Calculations on a freestanding sheet of titanium(III) oxybromide (space group Pmmn) (1-layer-thick film) with PBE+D3(BJ) yield an avg. NN distance rNN of 2.181 Å, an out-of-plane distance between the outermost atoms of 5.270 Å, a lattice constant a of 3.338 Å and a lattice parameter b of 3.975 Å.
With GGA-PBEsol, we obtain for a (110)-oriented Mo6C5 surface (space group C2/m) (d_slab = 4.4 Å) an avg. NN distance rNN of 2.015 Å, a film thickness (nucleus to nucleus) of 3.161 Å and a minimum nearest-neighbour distance of 1.956 Å.
Calculations on a freestanding sheet of MoSeTe (space group Pm) (1-layer-thick film) with PBE+D3(BJ) yield an avg. NN distance rNN of 2.590 Å, an out-of-plane distance between the outermost atoms of 3.768 Å, a lattice constant a of 3.384 Å and a lattice parameter b of 5.839 Å.
Calculations on a freestanding sheet of ZrSnS4 (space group P2/m) (2-layer slab) with PBE+D3(BJ) yield an avg. NN distance rNN of 2.557 Å, an out-of-plane distance between the outermost atoms of 8.750 Å and a mean interlayer d-spacing of 5.795 Å.
Calculations on a (100)-oriented BaFeCoAs2 surface (space group I-4m2) (d_slab = 7.8 Å) with GGA-PBE (remark: doubtful) yield an avg. NN distance rNN of 2.504 Å, a film thickness (nucleus to nucleus) of 6.392 Å and a minimum nearest-neighbour distance of 2.265 Å.
With PBE+D3(BJ), we obtain for a freestanding sheet of TaMoSe4 (space group Pmmn) (2-layer slab) an avg. NN distance rNN of 2.554 Å, an out-of-plane distance between the outermost atoms of 9.694 Å and a mean interlayer d-spacing of 6.312 Å.
With GGA-PBE, we obtain for the (010) surface of Nb2V2CN3 (space group Cm) (7.6 Å film) an avg. NN distance rNN of 1.981 Å, a film thickness (nucleus to nucleus) of 6.262 Å and a minimum nearest-neighbour distance of 1.836 Å.
With r²SCAN, we obtain for a (001)-oriented ZrTi2N3 surface (space group Immm) (d_slab = 18.4 Å) an avg. NN distance rNN of 2.118 Å, a film thickness (nucleus to nucleus) of 16.94 Å and a minimum nearest-neighbour distance of 2.019 Å.